DFT results

orthorhombic MgZrTiO5 (Cmc21, No. 36), nitrogen substitutional on oxygen (site 5 of 5), 10% N by r2SCAN meta-GGA -> net μ_spin per cell 1 Bohr magnetons, highest spin magnetic moment among all atomic sites 0.673 Bohr magnetons
cubic double perovskite Sr2AlTaO6, indium substitutional on strontium, 12.5% In by r2SCAN+rVV10 -> net μ_spin per cell 1 Bohr magnetons, highest spin magnetic moment among all atomic sites 0.472 Bohr magnetons